{"compound": "MnVO4", "space_group": "Pmc21", "method": "PBEsol+DMFT", "largest screened d-shell local moment in the paramagnetic phase [μB]": 2.938, "maximum short-time (τ = 0) d-shell moment [μB]": 3.134}
{"compound": "Ti5MoFe6", "space_group": "Immm", "method": "r2SCAN", "remark": "doubtful: it includes the strain energy of another functional's geometry", "ΔE_f [eV atom⁻¹]": -0.12}
{"compound": "WOBr4", "space_group": "I4", "system": "-1.5% (001) biaxial strain", "method": "GLLB-SC", "CBM effective mass [m_e]": 1.10}
{"compound": "C2H6O6", "space_group": "P21/c", "method": "MS1", "CBM effective mass [m_e]": 3.74}